Ir4Pt4CuNi5 in P-1 by HSE06 => net magnetic moment 0.58 μB per atom